First-principles data

[r²SCAN with HSE06's shift] amorphous Zn77In13W10 oxide (remark: a learned potential made the glass): refractive index (633 nm) = 2.092
[r²SCAN with HSE06's shift] a-SiO2–ZnO (60 mol% SiO2, 40 mol% ZnO) (remark: a learned potential made the glass): refractive index (633 nm) = 1.594